Calculated properties

gas-phase dissociative ionization e⁻ + Cr(CO)5(SMe2) → Cr(CO)4(SMe2) + CO⁺ + 2 e⁻ by ωB97M-V//ωB97X-D3(BJ) (remark: not checked against measurements) -> thermodynamic threshold energy at 0 K 15.67 eV
gas-phase dissociative ionization e⁻ + Zr(NMe2)3(SMe) → Zr(NMe2)2(SMe) + NMe2⁺ (rearranged) + 2 e⁻ by r2SCAN-D4//ωB97X-D3(BJ) (remark: not checked against measurements) -> thermodynamic threshold energy at 0 K 9.59 eV
gas-phase dissociative electron attachment e⁻ + GeMe3(NiPr2) → GeMe2(NiPr2)⁻ + CH3 by r2SCAN-D4//ωB97X-D3(BJ) (remark: not checked against measurements) -> thermodynamic threshold energy at 0 K 1.67 eV
gas-phase ion-pair formation e⁻ + Fe(CO)3(thf) → Fe(CO)2(thf)⁻ + CO⁺ + e⁻, thf: tetrahydrofuran by ωB97M-V//ωB97X-D3(BJ) (remark: not checked against measurements; a ground state's spin is unsure; spin-contaminated) -> thermodynamic threshold energy at 0 K 15.34 eV
gas-phase dissociative ionization e⁻ + Hf(MeCp)(NMe2) → Hf(MeCp) + NMe2⁺ (rearranged) + 2 e⁻ by ωB97M-V//ωB97X-D3(BJ) (remark: not checked against measurements; a ground state's spin is unsure; spin-contaminated) -> thermodynamic threshold energy at 0 K 9.61 eV
gas-phase dissociative electron attachment e⁻ + CoCp(C2Me2) → CoCp⁻ + MeC≡CMe, C2Me2: 2-butyne by B2GP-PLYP-D3(BJ)//ωB97X-D3(BJ) (remark: not checked against measurements; a ground state's spin is unsure; spin-contaminated; a structure keeps a stray imaginary mode) -> thermodynamic threshold energy at 0 K 0.82 eV
the gas-phase ion-pair formation e⁻ + TaCl(NMe2) → TaCl⁻ + NMe2⁺ (rearranged) + e⁻ by CCSD(T)//ωB97X-D3(BJ) (remark: not checked against measurements; a ground state's spin is unsure) -> thermodynamic threshold energy at 0 K 8.88 eV
gas-phase dissociative ionization e⁻ + BMe2(OSiMe3) → BMe(OSiMe3)⁺ + CH3 + 2 e⁻ by CCSD(T)//ωB97X-D3(BJ) (remark: not checked against measurements) -> thermodynamic threshold energy at 0 K 9.40 eV
the gas-phase dissociative ionization e⁻ + CoCp(C2Me2)(CO) → CoCp(C2Me2) + CO⁺ + 2 e⁻, C2Me2: 2-butyne by ωB97M-V//ωB97X-D3(BJ) (remark: not checked against measurements; the double hybrid and the other functionals disagree; a ground state's spin is unsure) -> thermodynamic threshold energy at 0 K 14.77 eV
the gas-phase dissociative ionization e⁻ + Mo(NMe2) → Mo + NMe2⁺ (rearranged) + 2 e⁻ by PBE0-D3(BJ)//ωB97X-D3(BJ) (remark: not checked against measurements) -> thermodynamic threshold energy at 0 K 8.00 eV
gas-phase dissociative electron attachment e⁻ + AsCl2(NHtBu) → AsCl(NHtBu)⁻ + Cl by CCSD(T)//ωB97X-D3(BJ) (remark: not checked against measurements) -> thermodynamic threshold energy at 0 K 1.84 eV
the gas-phase dissociative electron attachment e⁻ + Co(CF3)(CO)4 → Co(CO)4⁻ + CF3 by PBE0-D3(BJ)//ωB97X-D3(BJ) (remark: not checked against measurements; the double hybrid and the other functionals disagree) -> thermodynamic threshold energy at 0 K -0.64 eV
gas-phase dissociative ionization e⁻ + AcOnBu → CH3C(O)OCH2 + nPr⁺ (rearranged) + 2 e⁻, parent molecule: butyl acetate by CCSD(T)//ωB97X-D3(BJ) (remark: a structure keeps a stray imaginary mode) -> thermodynamic threshold energy at 0 K 11.07 eV
gas-phase dissociative ionization e⁻ + AlMe2(OSiMe3) → AlMe2 + OSiMe3⁺ (rearranged) + 2 e⁻ by CCSD(T)//ωB97X-D3(BJ) (remark: not checked against measurements) -> thermodynamic threshold energy at 0 K 12.00 eV
gas-phase dissociative ionization e⁻ + Ti(NMe2)3(SMe) → Ti(NMe2)2(SMe)⁺ (rearranged) + NMe2 + 2 e⁻ by ωB97M-V//ωB97X-D3(BJ) (remark: not checked against measurements) -> thermodynamic threshold energy at 0 K 9.47 eV
the gas-phase dissociative ionization e⁻ + Al(CH2SiMe3)Cl2 → Al(CH2SiMe3)Cl + Cl⁺ + 2 e⁻ by CCSD(T)//ωB97X-D3(BJ) (remark: not checked against measurements) -> thermodynamic threshold energy at 0 K 18.00 eV
gas-phase dissociative electron attachment e⁻ + VCp(OH) → VCp + OH⁻ by ωB97M-V//ωB97X-D3(BJ) (remark: not checked against measurements) -> thermodynamic threshold energy at 0 K 3.77 eV
gas-phase ScCl2⁺ production via e⁻ + ScCl2(NiPr2) → ScCl2⁺ + NiPr2 + 2e⁻ by B2GP-PLYP-D3(BJ)//ωB97X-D3(BJ) (remark: not checked against measurements) -> thermodynamic threshold energy at 0 K 11.29 eV
gas-phase dissociative ionization e⁻ + Ir(iPr-amd)(C2H4) → Ir(C2H4) + iPr-amd⁺ (rearranged) + 2 e⁻, iPr-amd: N,N'-diisopropylacetamidinato by ωB97M-V//ωB97X-D3(BJ) (remark: not checked against measurements) -> thermodynamic threshold energy at 0 K 9.24 eV
gas-phase ion-pair formation e⁻ + CrO2Et2 → CrO2Et⁻ (rearranged) + C2H5⁺ + e⁻ by B2GP-PLYP-D3(BJ)//ωB97X-D3(BJ) (remark: not checked against measurements; the double hybrid and the other functionals disagree) -> thermodynamic threshold energy at 0 K 8.88 eV
gas-phase dissociative electron attachment e⁻ + Se(NH2)(NEt2) → Se(NEt2) + NH2⁻ by B2GP-PLYP-D3(BJ)//ωB97X-D3(BJ) (remark: not checked against measurements) -> thermodynamic threshold energy at 0 K 1.44 eV
electron-attachment-induced fragmentation of vapor-phase TeF6 into TeF5⁻ and neutral F by CCSD(T)//ωB97X-D3(BJ) (remark: not checked against measurements) -> thermodynamic threshold energy at 0 K -0.64 eV
gas-phase dissociative ionization e⁻ + SnMe(OMe)2 → SnMe(OMe)⁺ + OCH3 + 2 e⁻ by CCSD(T)//ωB97X-D3(BJ) (remark: not checked against measurements) -> thermodynamic threshold energy at 0 K 10.00 eV
O⁻ + WCl4·py channel in gas-phase DEA to the pyridine adduct WOCl4·py, py: pyridine by B2GP-PLYP-D3(BJ)//ωB97X-D3(BJ) (remark: not checked against measurements) -> thermodynamic threshold energy at 0 K 4.77 eV